Computed values

Q: What does hybrid DFT (HSE06) give for Hf3ZrS5Se3 (Pm)?
A: The calculated minimum vertical band gap is 1.190 eV.